face-centered cubic zirconium, substitutional tungsten (W_{Zr}), site fraction 1/27 by PET-OMat-S (machine-learned potential) → energy of substitution 1.22 eV
aluminum tetraoxycarbide (space group No. 36), substitutional lead impurity at the aluminum site (Pb_{Al}) (site 3 of 3), Pb doping level: 6.25% by DD-r²SCANH → computed energy gap between occupied and unoccupied states 3.206 eV, net spin magnetization integrated over the cell 1 Bohr magnetons, maximum local spin moment 0.267 Bohr magnetons
face-centered cubic palladium, substitutional silicon (Si_{Pd}), site fraction 1/27 by DFT (r2SCAN) → density of states within about 0.4 eV of the Fermi energy 1.437 states/eV per atom
BaMg4In8 (space group No. 12), neutral indium monovacancy (V_{In}) (site 1 of 4), 26-atom supercell by optB88-vdW → density of states within about 0.4 eV of the Fermi energy 0.426 states/eV per atom
PrMn2Ge2 (space group No. 139), (100) slab, slab thickness = 3.9 Å by DFT (r2SCAN) (remark: doubtful) → surface energy γ 1.31 J/m^2
1T-hafnium disulfide (space group No. 164), substitutional erbium impurity at the hafnium site (Er_{Hf}), site fraction 1/9 by r²SCAN+D3(BJ) (remark: doubtful) → net spin magnetization integrated over the cell 2.919 Bohr magnetons, maximum local spin moment 2.907 Bohr magnetons
FeCo2Ni (space group No. 99) by hybrid DFT (HSE06) (remark: doubtful: it includes the strain energy of another functional's geometry) → ΔE_f -0.07 eV/atom
Ti3NbPt12 (space group No. 123), neutral titanium on the platinum site (Ti_{Pt}) (site 2 of 5), 32-atom supercell by N12 → density of states within about 0.4 eV of the Fermi energy 0.797 states/eV per atom
ordered Ga0.5Al0.5Se, sheet by hybrid DFT (HSE06) (remark: doubtful) → electron affinity (EA) 3.19 eV
Na2Pb25Se27 (space group Immm), close pair by DFT (r2SCAN) → d_min(Na–Na) 4.276 angstrom
ordered ZnTe0.25S0.25Se0.5 (space group No. 6) by PET-OMat-S (machine-learned potential) → ΔE_f -0.64 eV/atom
Pd7ZnAs2Te2 (space group No. 12), substitutional nickel impurity at the palladium site (Ni_{Pd}) (6-fold site), site fraction 1/28 by DFT (r2SCAN) → energy of substitution 0.39 eV